r2SCAN meta-GGA run on Hf4N5 (#87) finished: mean density of states in a window of roughly ±0.4 eV centred on EF = 0.179 states/eV per atom
DFT (PBEsol) run on Ca3Zn9InGa2 (Fmm2) finished: mean density of states in a window of roughly ±0.4 eV centred on EF = 0.408 states/eV per atom, energy relative to the composition-weighted average of CaZn3Ga and CaZn3In in their I4mm forms = -0.647 meV per atom
r²SCAN+rVV10 run on Ti3AgCu4 (#25), In substituting for Ag, 1 in every 4 substituted finished: mean density of states in a window of roughly ±0.4 eV centred on EF = 0.749 states/eV per atom
DFT (PBEsol) run on fluorite-type AuIn2, Ti substituting for In, 1 in every 16 substituted finished: mean density of states in a window of roughly ±0.4 eV centred on EF = 0.413 states/eV per atom
AM05 run on Mg4La2PtCu (#38), neutral La antisite on the Mg site (next to 2 Cu, 5 La, 4 Mg and 1 Pt), 32 atoms/cell finished: mean density of states in a window of roughly ±0.4 eV centred on EF = 0.683 states/eV per atom
MS-PBEl run on L12 Ni3Fe (Pm-3m), In substituting for Ni, 16.7% In finished: mean density of states in a window of roughly ±0.4 eV centred on EF = 0.847 states/eV per atom, spin polarisation near the Fermi level = -63.17 %, total magnetization of the cell = 9.21 μB, largest local spin magnetic moment μ_spin = 2.981 μB
BEEF-vdW run on Mn2ZnGa (#123), Sn substituting for Ga, 1 in every 8 substituted finished: mean density of states in a window of roughly ±0.4 eV centred on EF = 0.627 states/eV per atom, spin polarisation near the Fermi level = -40.52 %, total magnetization of the cell = 45.56 μB, largest local spin magnetic moment μ_spin = 2.915 μB
HSE06 hybrid DFT run on HfTi2N4 (Cmcm), neutral He interstitial, 42-atom cell finished: mean density of states in a window of roughly ±0.4 eV centred on EF = 0.029 states/eV per atom
DFT (PBEsol) run on Pd7Cu (#225), neutral Cu vacancy, 32 atoms/cell (remark: doubtful) finished: mean density of states in a window of roughly ±0.4 eV centred on EF = 1.396 states/eV per atom
HSE03 run on Mg4IrRhSn2 (#187), neutral Rh antisite on the Ir site, 32 atoms/cell finished: mean density of states in a window of roughly ±0.4 eV centred on EF = 0.339 states/eV per atom
rev-vdW-DF2 run on Pt4SSe5Te2 (#1), neutral Pt vacancy (site 1 of 4), 24 atoms/cell finished: mean density of states in a window of roughly ±0.4 eV centred on EF = 0.329 states/eV per atom
r²SCAN+rVV10 run on Ta2W2Se7Te (Pm), neutral Se interstitial, 24-atom cell finished: mean density of states in a window of roughly ±0.4 eV centred on EF = 0.327 states/eV per atom
LAK run on SrYPb6 (#225), Sn substituting for Pb, 1 in every 24 substituted (remark: doubtful) finished: mean density of states in a window of roughly ±0.4 eV centred on EF = 0.414 states/eV per atom
DFT-LDA run on Nb4W2Si3Ge (#38) finished: mean density of states in a window of roughly ±0.4 eV centred on EF = 0.590 states/eV per atom, energy relative to the composition-weighted average of Nb2WSi2 and Nb2WGe2 in their P4/mbm forms = 0.587 meV per atom
r²SCAN+rVV10+SOC run on BaYB12 (#123) finished: mean density of states in a window of roughly ±0.4 eV centred on EF = 0.067 states/eV per atom
HSEsol run on Sn5Ge7 (#8) finished: mean density of states in a window of roughly ±0.4 eV centred on EF = 0.035 states/eV per atom
r2SCAN meta-GGA run on CoNi3GeSi3 (#146), Al substituting for Ge, 1 in every 4 substituted finished: mean density of states in a window of roughly ±0.4 eV centred on EF = 0.309 states/eV per atom
r2SCAN meta-GGA run on ScV2AlO6 (#146), neutral Al vacancy, 40 atoms/cell finished: mean density of states in a window of roughly ±0.4 eV centred on EF = 0.261 states/eV per atom, spin polarisation near the Fermi level = 100 %, total magnetization of the cell = 13 μB, largest local spin magnetic moment μ_spin = 1.594 μB
r²SCAN+rVV10 run on Hf3Cu2Zn3 (#189), Cd substituting for Cu, 1 in every 6 substituted finished: mean density of states in a window of roughly ±0.4 eV centred on EF = 0.655 states/eV per atom
r²SCAN+rVV10 run on Ti (P6/mmm), Pd substituting for Ti (11-fold site), 1 in 36 finished: mean density of states in a window of roughly ±0.4 eV centred on EF = 1.077 states/eV per atom
DFT (PBEsol) run on LaMn12 (#139) (remark: doubtful) finished: mean density of states in a window of roughly ±0.4 eV centred on EF = 1.374 states/eV per atom, spin polarisation near the Fermi level = -3.83 %, Hill-averaged shear modulus GH = 81.64 GPa, isotropic Young's modulus in the Voigt–Reuss–Hill (VRH) scheme = 214.3 GPa, elastic stiffness c11 = 320.4 GPa, elastic stiffness c12 = 144.6 GPa
DFT (PBEsol) run on ordered ScTe0.5Se0.5 (11-20) surface (#194), 7.8 Å thick layer finished: mean density of states in a window of roughly ±0.4 eV centred on EF = 0.812 states/eV per atom
BEEF-vdW run on LaCuIn (#157), Zn substituting for In, 1 in every 9 substituted finished: mean density of states in a window of roughly ±0.4 eV centred on EF = 0.741 states/eV per atom
r²SCAN+rVV10+SOC run on MgLaCu2Si2 (#12) finished: mean density of states in a window of roughly ±0.4 eV centred on EF = 0.340 states/eV per atom